Relaxed structures from a DFT study of aniline adsorbed on GaN(0001), with H on three in four of the top Ga atoms

They can include metastable forms and reference structures, such as a clean host or a free molecule. Learned potentials proposed many of the starting structures, and made any amorphous part.

A slab (C6Ga48H25N49), relaxed in r2SCAN+rVV10 with the first 57 atoms held:
128
Lattice="11.0056 0 0 -5.5028 9.5311 0 0 0 32" pbc="T T F"
H 1.828 0.011 5
H -0.904 1.589 5
H 1.828 3.166 5
H 7.331 3.188 5
H 4.598 4.766 5
H 7.331 6.343 5
H 1.828 6.365 5
H -0.904 7.943 5
H 1.828 9.52 5
N 7.339 0.003 6.02
N 4.586 1.589 5.953
N 10.085 1.589 6.02
N 1.836 3.18 6.02
N 7.339 3.174 6.02
N -0.917 4.766 5.953
N 4.582 4.766 6.02
N -3.667 6.357 6.02
N 1.836 6.351 6.02
N -0.921 7.943 6.02
N 4.586 7.943 5.953
N -3.667 9.528 6.02
Ga 3.708 0.068 6.603
Ga 0.917 1.589 6.64
Ga 6.341 1.589 6.603
Ga 3.708 3.109 6.603
Ga -1.795 3.245 6.603
Ga 0.839 4.766 6.603
Ga 6.42 4.766 6.64
Ga -1.795 6.286 6.603
Ga 3.708 6.422 6.603
Ga 0.917 7.943 6.64
Ga 6.341 7.943 6.603
Ga 3.708 9.463 6.603
N 3.668 0 8.559
N 9.171 0 8.559
N 0.917 1.589 8.559
N 6.42 1.589 8.559
N -1.834 3.177 8.559
N 3.668 3.177 8.559
N 0.917 4.766 8.559
N 6.42 4.766 8.559
N -1.834 6.354 8.559
N 3.668 6.354 8.559
N -4.586 7.943 8.559
N 0.917 7.943 8.559
Ga 1.834 0 9.197
Ga 7.337 0 9.197
Ga -0.917 1.589 9.197
Ga 4.586 1.589 9.197
Ga 1.834 3.177 9.197
Ga 7.337 3.177 9.197
Ga -0.917 4.766 9.197
Ga 4.586 4.766 9.197
Ga -3.668 6.354 9.197
Ga 1.834 6.354 9.197
Ga -0.917 7.943 9.197
Ga 4.586 7.943 9.197
N 1.835 0.012 11.136
N 7.332 0.007 11.134
N -0.908 1.595 11.134
N 4.586 1.595 11.14
N 1.833 3.177 11.141
N 7.334 3.175 11.133
N -0.914 4.761 11.148
N 4.588 4.751 11.128
N 7.332 6.345 11.134
N 1.83 6.352 11.134
N -0.914 7.945 11.161
N 4.586 7.947 11.162
Ga 3.661 0.031 11.784
Ga 9.157 0.036 11.768
Ga 0.919 1.598 11.823
Ga 6.412 1.597 11.816
Ga 3.664 3.174 11.822
Ga 9.16 3.167 11.79
Ga 0.927 4.76 11.806
Ga 6.411 4.751 11.804
Ga -1.848 6.338 11.757
Ga 3.663 6.318 11.756
Ga -4.554 7.948 11.762
Ga 0.946 7.947 11.781
N 3.659 0.009 13.746
N 9.161 0.026 13.735
N 0.925 1.585 13.743
N 6.419 1.59 13.737
N 3.662 3.177 13.745
N 9.168 3.168 13.725
N 6.41 4.755 13.715
N -1.859 6.349 13.739
N 3.666 6.332 13.704
N -4.568 7.945 13.725
N 0.942 7.951 13.736
N 0.925 4.783 13.754
Ga 4.577 7.942 13.988
Ga -0.905 7.948 14.078
Ga -0.913 4.75 14.264
Ga 7.321 3.174 14.439
Ga 7.281 6.324 14.433
Ga 1.825 0.017 14.481
Ga 7.325 0.032 14.485
Ga -0.893 1.601 14.457
Ga 4.597 1.612 14.477
Ga 1.845 3.169 14.473
Ga 4.592 4.743 14.469
Ga 1.854 6.362 14.47
H 7.368 0.004 16.034
H -0.918 1.644 16.022
H 4.584 1.564 16.031
H 1.76 3.2 16.032
H 7.377 3.238 16.004
H 4.589 4.82 16.021
H 7.295 6.31 15.997
H 1.974 6.447 16.004
H -3.66 9.46 16.036
N -1.165 4.732 16.336
H -2.184 4.717 16.45
H -1.91 7.317 16.375
H -0.83 3.821 16.653
C -0.999 7.115 16.931
C -0.564 5.798 17.103
H -0.699 9.163 17.479
C -0.358 8.143 17.615
C 0.469 5.509 17.98
H 0.807 4.486 18.1
C 0.701 7.861 18.468
C 1.097 6.544 18.662
H 1.209 8.665 18.983
H 1.914 6.315 19.334

A slab (C6Ga48H25N49), relaxed in r2SCAN+rVV10 with the first 57 atoms held:
128
Lattice="11.0056 0 0 -5.5028 9.5311 0 0 0 32" pbc="T T F"
H 1.828 0.011 5
H -0.904 1.589 5
H 1.828 3.166 5
H 7.331 3.188 5
H 4.598 4.766 5
H 7.331 6.343 5
H 1.828 6.365 5
H -0.904 7.943 5
H 1.828 9.52 5
N 7.339 0.003 6.02
N 4.586 1.589 5.953
N 10.085 1.589 6.02
N 1.836 3.18 6.02
N 7.339 3.174 6.02
N -0.917 4.766 5.953
N 4.582 4.766 6.02
N -3.667 6.357 6.02
N 1.836 6.351 6.02
N -0.921 7.943 6.02
N 4.586 7.943 5.953
N -3.667 9.528 6.02
Ga 3.708 0.068 6.603
Ga 0.917 1.589 6.64
Ga 6.341 1.589 6.603
Ga 3.708 3.109 6.603
Ga -1.795 3.245 6.603
Ga 0.839 4.766 6.603
Ga 6.42 4.766 6.64
Ga -1.795 6.286 6.603
Ga 3.708 6.422 6.603
Ga 0.917 7.943 6.64
Ga 6.341 7.943 6.603
Ga 3.708 9.463 6.603
N 3.668 0 8.559
N 9.171 0 8.559
N 0.917 1.589 8.559
N 6.42 1.589 8.559
N -1.834 3.177 8.559
N 3.668 3.177 8.559
N 0.917 4.766 8.559
N 6.42 4.766 8.559
N -1.834 6.354 8.559
N 3.668 6.354 8.559
N -4.586 7.943 8.559
N 0.917 7.943 8.559
Ga 1.834 0 9.197
Ga 7.337 0 9.197
Ga -0.917 1.589 9.197
Ga 4.586 1.589 9.197
Ga 1.834 3.177 9.197
Ga 7.337 3.177 9.197
Ga -0.917 4.766 9.197
Ga 4.586 4.766 9.197
Ga -3.668 6.354 9.197
Ga 1.834 6.354 9.197
Ga -0.917 7.943 9.197
Ga 4.586 7.943 9.197
N 1.837 0.014 11.132
N 7.329 0.005 11.139
N -0.912 1.595 11.135
N 4.589 1.594 11.141
N 1.838 3.172 11.134
N 7.334 3.176 11.136
N -0.916 4.761 11.145
N 4.591 4.754 11.131
N 7.332 6.345 11.134
N 1.833 6.355 11.133
N -0.917 7.944 11.164
N 4.584 7.948 11.162
Ga 3.66 0.032 11.785
Ga 9.154 0.036 11.771
Ga 0.917 1.598 11.816
Ga 6.415 1.598 11.823
Ga 3.669 3.174 11.817
Ga 9.16 3.169 11.793
Ga 0.929 4.756 11.783
Ga 6.415 4.753 11.816
Ga -1.851 6.335 11.763
Ga 3.665 6.32 11.757
Ga 0.941 7.944 11.786
Ga -4.553 7.95 11.758
N 3.654 0.014 13.749
N 9.154 0.026 13.742
N 0.919 1.591 13.733
N 6.426 1.591 13.747
N -1.832 3.174 13.73
N 3.672 3.177 13.74
N 0.933 4.771 13.714
N 6.418 4.761 13.728
N 3.67 6.336 13.715
N 0.928 7.936 13.747
N -4.567 7.956 13.709
N -1.861 6.339 13.75
Ga 4.585 7.949 13.989
Ga -0.93 7.946 14.088
Ga -0.9 4.75 14.26
Ga 1.852 3.166 14.443
Ga 1.855 6.337 14.433
Ga 1.816 0.023 14.48
Ga 7.318 0.024 14.488
Ga -0.894 1.605 14.458
Ga 4.6 1.613 14.479
Ga 7.333 3.184 14.46
Ga 4.603 4.74 14.476
Ga 7.28 6.34 14.464
H -0.924 1.642 16.023
H 4.584 1.57 16.034
H 1.771 3.231 16.007
H 7.416 3.222 16.021
H 4.581 4.81 16.026
H 1.89 6.301 15.995
H 7.223 6.427 16.003
H -3.713 9.52 16.031
H 1.818 9.47 16.043
N -0.7 4.736 16.343
H 0.111 7.302 16.338
H 0.316 4.673 16.468
H -1.087 3.844 16.654
C -0.796 7.128 16.913
C -1.261 5.826 17.108
H -1.033 9.191 17.439
C -1.397 8.182 17.594
C -2.289 5.576 18.002
H 8.352 4.564 18.137
C -2.449 7.937 18.469
C -2.877 6.635 18.684
H -2.926 8.761 18.983
H -3.69 6.435 19.37

A slab (C6Ga48H25N49), relaxed in r2SCAN+rVV10 with the first 57 atoms held:
128
Lattice="11.0056 0 0 -5.5028 9.5311 0 0 0 32" pbc="T T F"
H 1.828 0.011 5
H -0.904 1.589 5
H 1.828 3.166 5
H 7.331 3.188 5
H 4.598 4.766 5
H 7.331 6.343 5
H 1.828 6.365 5
H -0.904 7.943 5
H 1.828 9.52 5
N 7.339 0.003 6.02
N 4.586 1.589 5.953
N 10.085 1.589 6.02
N 1.836 3.18 6.02
N 7.339 3.174 6.02
N -0.917 4.766 5.953
N 4.582 4.766 6.02
N -3.667 6.357 6.02
N 1.836 6.351 6.02
N -0.921 7.943 6.02
N 4.586 7.943 5.953
N -3.667 9.528 6.02
Ga 3.708 0.068 6.603
Ga 0.917 1.589 6.64
Ga 6.341 1.589 6.603
Ga 3.708 3.109 6.603
Ga -1.795 3.245 6.603
Ga 0.839 4.766 6.603
Ga 6.42 4.766 6.64
Ga -1.795 6.286 6.603
Ga 3.708 6.422 6.603
Ga 0.917 7.943 6.64
Ga 6.341 7.943 6.603
Ga 3.708 9.463 6.603
N 3.668 0 8.559
N 9.171 0 8.559
N 0.917 1.589 8.559
N 6.42 1.589 8.559
N -1.834 3.177 8.559
N 3.668 3.177 8.559
N 0.917 4.766 8.559
N 6.42 4.766 8.559
N -1.834 6.354 8.559
N 3.668 6.354 8.559
N -4.586 7.943 8.559
N 0.917 7.943 8.559
Ga 1.834 0 9.197
Ga 7.337 0 9.197
Ga -0.917 1.589 9.197
Ga 4.586 1.589 9.197
Ga 1.834 3.177 9.197
Ga 7.337 3.177 9.197
Ga -0.917 4.766 9.197
Ga 4.586 4.766 9.197
Ga -3.668 6.354 9.197
Ga 1.834 6.354 9.197
Ga -0.917 7.943 9.197
Ga 4.586 7.943 9.197
N 1.829 0.01 11.134
N 7.335 0.001 11.132
N -0.913 1.605 11.131
N 1.831 3.18 11.135
N 7.339 3.183 11.141
N -0.918 4.763 11.138
N 4.594 4.761 11.138
N 7.34 6.342 11.133
N 1.827 6.351 11.132
N -0.915 7.939 11.143
N 4.585 1.59 11.165
N 4.586 7.941 11.161
Ga 9.168 0.037 11.755
Ga 0.912 1.603 11.815
Ga 6.444 1.596 11.781
Ga -1.833 3.186 11.824
Ga 3.651 3.198 11.786
Ga 0.907 4.762 11.812
Ga 6.425 4.763 11.826
Ga -1.834 6.336 11.795
Ga 3.65 6.324 11.764
Ga -4.552 7.936 11.76
Ga 0.928 7.939 11.787
Ga -1.85 9.518 11.763
N 9.174 0.024 13.712
N 0.912 1.606 13.723
N 6.438 1.577 13.745
N 9.167 3.182 13.749
N 0.919 4.769 13.732
N 6.426 4.769 13.747
N 3.657 6.332 13.731
N -1.84 6.356 13.732
N -4.564 7.941 13.717
N 0.928 7.943 13.714
N 3.664 3.196 13.751
N -1.861 9.52 13.75
Ga 4.587 7.942 13.985
Ga 4.583 1.593 14.091
Ga -0.908 7.93 14.263
Ga 1.819 6.337 14.444
Ga 1.858 9.51 14.429
Ga 1.779 0.035 14.464
Ga -0.903 1.619 14.477
Ga 1.808 3.184 14.478
Ga 7.351 3.196 14.483
Ga -0.91 4.759 14.455
Ga 4.617 4.768 14.483
Ga 7.34 6.343 14.464
H 10.08 1.542 16.027
H 7.272 3.133 16.038
H 1.831 3.196 16.029
H 4.578 4.805 16.037
H -0.915 4.862 16.019
H -3.633 6.422 16.024
H 1.81 6.425 16.009
H 1.899 9.438 15.991
H -3.779 9.529 16.004
H 5.639 0.968 16.323
N -0.685 7.936 16.346
H 0.333 7.888 16.456
H -1.055 7.043 16.673
C 4.731 0.801 16.897
C -1.24 9.033 17.106
H 4.5 2.869 17.403
C 4.133 1.863 17.569
C -2.263 8.794 18.008
H -2.626 7.784 18.158
C 3.083 1.63 18.448
C 2.656 0.331 18.68
H 2.606 2.461 18.952
H 1.845 0.141 19.372

A slab (C6Ga48H25N49), relaxed in r2SCAN+rVV10 with the first 57 atoms held:
128
Lattice="11.0056 0 0 -5.5028 9.5311 0 0 0 32" pbc="T T F"
H 1.828 0.011 5
H -0.904 1.589 5
H 1.828 3.166 5
H 7.331 3.188 5
H 4.598 4.766 5
H 7.331 6.343 5
H 1.828 6.365 5
H -0.904 7.943 5
H 1.828 9.52 5
N 7.339 0.003 6.02
N 4.586 1.589 5.953
N 10.085 1.589 6.02
N 1.836 3.18 6.02
N 7.339 3.174 6.02
N -0.917 4.766 5.953
N 4.582 4.766 6.02
N -3.667 6.357 6.02
N 1.836 6.351 6.02
N -0.921 7.943 6.02
N 4.586 7.943 5.953
N -3.667 9.528 6.02
Ga 3.708 0.068 6.603
Ga 0.917 1.589 6.64
Ga 6.341 1.589 6.603
Ga 3.708 3.109 6.603
Ga -1.795 3.245 6.603
Ga 0.839 4.766 6.603
Ga 6.42 4.766 6.64
Ga -1.795 6.286 6.603
Ga 3.708 6.422 6.603
Ga 0.917 7.943 6.64
Ga 6.341 7.943 6.603
Ga 3.708 9.463 6.603
N 3.668 0 8.559
N 9.171 0 8.559
N 0.917 1.589 8.559
N 6.42 1.589 8.559
N -1.834 3.177 8.559
N 3.668 3.177 8.559
N 0.917 4.766 8.559
N 6.42 4.766 8.559
N -1.834 6.354 8.559
N 3.668 6.354 8.559
N -4.586 7.943 8.559
N 0.917 7.943 8.559
Ga 1.834 0 9.197
Ga 7.337 0 9.197
Ga -0.917 1.589 9.197
Ga 4.586 1.589 9.197
Ga 1.834 3.177 9.197
Ga 7.337 3.177 9.197
Ga -0.917 4.766 9.197
Ga 4.586 4.766 9.197
Ga -3.668 6.354 9.197
Ga 1.834 6.354 9.197
Ga -0.917 7.943 9.197
Ga 4.586 7.943 9.197
N 1.828 0.01 11.133
N -0.912 1.603 11.13
N 1.83 3.18 11.137
N 7.343 3.185 11.136
N -0.914 4.763 11.138
N 4.59 4.763 11.136
N 7.339 6.342 11.131
N 1.822 6.355 11.139
N -0.913 7.939 11.147
N 1.83 9.528 11.134
N 4.588 1.592 11.162
N 4.582 7.939 11.16
Ga 9.165 0.037 11.756
Ga 0.911 1.601 11.815
Ga 6.45 1.599 11.777
Ga -1.83 3.187 11.82
Ga 3.651 3.197 11.784
Ga 0.909 4.763 11.82
Ga 6.422 4.761 11.819
Ga -1.835 6.333 11.79
Ga 3.645 6.324 11.769
Ga -4.557 7.935 11.751
Ga 0.926 7.943 11.81
Ga -1.849 9.52 11.756
N 9.17 0.025 13.706
N 0.914 1.597 13.73
N 6.451 1.591 13.735
N -1.831 3.181 13.742
N 3.669 3.191 13.748
N 0.925 4.763 13.743
N 6.419 4.767 13.735
N -1.846 6.349 13.725
N 3.649 6.332 13.737
N -4.573 7.937 13.707
N -1.86 9.529 13.738
N 0.918 7.953 13.755
Ga 4.575 7.944 13.982
Ga 4.606 1.594 14.078
Ga -0.923 7.928 14.266
Ga 1.778 0.02 14.431
Ga 7.329 6.332 14.442
Ga 7.356 0.002 14.469
Ga -0.909 1.613 14.475
Ga 1.818 3.176 14.478
Ga 7.36 3.202 14.48
Ga -0.908 4.756 14.454
Ga 4.613 4.766 14.481
Ga 1.813 6.34 14.476
H 7.475 0.036 16.005
H 10.095 1.541 16.026
H 1.882 3.13 16.034
H 7.326 3.199 16.031
H 4.581 4.794 16.036
H -0.912 4.866 16.018
H -3.666 6.433 16.005
H 1.806 6.395 16.036
H -3.716 9.438 15.992
N -1.19 7.93 16.336
H 3.57 0.988 16.365
H -2.209 7.935 16.438
H -0.872 7.017 16.666
C 4.483 0.785 16.918
C -0.587 8.999 17.098
H 4.785 2.836 17.452
C 5.126 1.817 17.595
C 0.443 8.715 17.979
H 0.777 7.692 18.108
C 6.186 1.539 18.447
C 6.577 0.223 18.653
H 6.7 2.346 18.953
H 1.892 9.53 19.326

A slab (C6Ga48H25N49), relaxed in r2SCAN+rVV10 with the first 57 atoms held:
128
Lattice="11.0056 0 0 -5.5028 9.5311 0 0 0 32" pbc="T T F"
H 1.828 0.011 5
H -0.904 1.589 5
H 1.828 3.166 5
H 7.331 3.188 5
H 4.598 4.766 5
H 7.331 6.343 5
H 1.828 6.365 5
H -0.904 7.943 5
H 1.828 9.52 5
N 7.339 0.003 6.02
N 4.586 1.589 5.953
N 10.085 1.589 6.02
N 1.836 3.18 6.02
N 7.339 3.174 6.02
N -0.917 4.766 5.953
N 4.582 4.766 6.02
N -3.667 6.357 6.02
N 1.836 6.351 6.02
N -0.921 7.943 6.02
N 4.586 7.943 5.953
N -3.667 9.528 6.02
Ga 3.708 0.068 6.603
Ga 0.917 1.589 6.64
Ga 6.341 1.589 6.603
Ga 3.708 3.109 6.603
Ga -1.795 3.245 6.603
Ga 0.839 4.766 6.603
Ga 6.42 4.766 6.64
Ga -1.795 6.286 6.603
Ga 3.708 6.422 6.603
Ga 0.917 7.943 6.64
Ga 6.341 7.943 6.603
Ga 3.708 9.463 6.603
N 3.668 0 8.559
N 9.171 0 8.559
N 0.917 1.589 8.559
N 6.42 1.589 8.559
N -1.834 3.177 8.559
N 3.668 3.177 8.559
N 0.917 4.766 8.559
N 6.42 4.766 8.559
N -1.834 6.354 8.559
N 3.668 6.354 8.559
N -4.586 7.943 8.559
N 0.917 7.943 8.559
Ga 1.834 0 9.197
Ga 7.337 0 9.197
Ga -0.917 1.589 9.197
Ga 4.586 1.589 9.197
Ga 1.834 3.177 9.197
Ga 7.337 3.177 9.197
Ga -0.917 4.766 9.197
Ga 4.586 4.766 9.197
Ga -3.668 6.354 9.197
Ga 1.834 6.354 9.197
Ga -0.917 7.943 9.197
Ga 4.586 7.943 9.197
N 1.825 0.009 11.135
N -0.912 1.599 11.141
N 4.589 1.594 11.138
N 1.82 3.18 11.136
N 7.347 3.179 11.128
N -0.922 4.769 11.148
N 4.587 4.766 11.126
N -3.662 6.349 11.146
N 1.825 6.356 11.141
N -0.909 7.927 11.135
N 1.831 9.521 11.135
N 4.589 7.941 11.177
Ga -1.832 9.516 11.723
Ga 9.159 0.034 11.769
Ga 0.912 1.601 11.813
Ga 6.442 1.594 11.767
Ga -1.832 3.187 11.826
Ga 3.651 3.193 11.764
Ga 0.904 4.769 11.817
Ga 6.419 4.753 11.795
Ga -1.829 6.346 11.829
Ga 3.647 6.324 11.774
Ga -4.551 7.939 11.771
Ga 0.917 7.939 11.819
N -1.839 9.519 13.648
N 9.161 0.02 13.735
N 6.435 1.579 13.705
N 3.656 3.193 13.699
N 6.409 4.738 13.697
N 0.915 4.777 13.741
N 3.66 6.331 13.745
N 0.922 1.598 13.755
N 9.171 3.171 13.754
N -1.844 6.364 13.782
N 0.91 7.946 13.759
N -4.557 7.954 13.777
Ga 4.578 7.942 14.011
Ga 4.587 1.595 14.113
Ga 1.865 0.036 14.351
Ga 7.329 0 14.449
Ga 1.83 3.21 14.439
Ga -0.925 7.956 14.386
Ga -0.913 1.611 14.486
Ga 7.338 3.179 14.452
Ga 4.613 4.744 14.452
Ga -0.913 4.755 14.486
Ga 1.811 6.348 14.486
Ga 7.321 6.282 14.458
H 7.33 0.069 16.013
H 10.135 1.506 16.042
H 7.23 3.113 16.01
H 1.931 3.188 16.005
H 4.571 4.674 16.011
H -0.894 4.75 16.041
H 7.143 6.164 15.981
H 1.836 6.396 16.044
N 4.371 1.349 16.22
C 3.686 0.139 16.485
C 2.279 0.153 16.527
H 3.858 2.179 16.522
C -1.053 8.468 16.521
H 5.325 1.355 16.579
H 1.845 1.141 16.685
H 6.29 8.09 16.741
H 0.009 8.62 16.72
C -3.906 8.558 17.318
C -1.686 7.417 17.36
H -1.059 6.585 17.654
C -2.956 7.486 17.754
H -4.405 9.002 18.189
H -3.363 6.708 18.389
